HSE06 gives orthorhombic FeB2 (iron diboride) (space group Pmmn, no. 59) a calculated E_gap of 0.00 eV.
AM05 predicts that monoclinic N3VZr2 (space group C2/m, no. 12) has a calculated E_gap of 0.00 eV.
HSE06 gives In4SbBi3 (space group P-43m) a calculated E_gap of 0.00 eV.
rSCAN predicts that Sc3As2S (space group P-3m1) (+3.6% biaxial strain in the (0001) plane) has a calculated E_gap of 0.00 eV.
PBEsol+D3 predicts that orthorhombic Al2GaP2Sb (space group Imm2, no. 44) has a calculated E_gap of 0.72 eV.
DD-PBE0+SOC gives La2OSe2 (space group Ibam) a calculated E_gap of 1.49 eV.
HISS predicts that rhombohedral CoNiO2 (space group R-3m, no. 166) (under biaxial strain of +3.6% in the (0001) plane) has a calculated E_gap of 0.00 eV.
HSE06 predicts that T2-Al2C2Mg has a calculated E_gap of 2.51 eV.
HSE06 predicts that monoclinic C2NbTa3 (space group Pm, no. 6) has a calculated E_gap of 0.00 eV.
SG4 predicts that rhombohedral GeKSb (space group R3m, no. 160) has a calculated E_gap of 0.37 eV.
PBEsol+DMFT predicts that tetragonal Ba2CuF2O2 (space group I4/mmm, no. 139) has a calculated E_gap of 0.96 eV.
M08-HX gives trigonal Ga4SeTe3 (space group P3m1, no. 156) (P = 1.5 GPa) a calculated E_gap of 3.02 eV.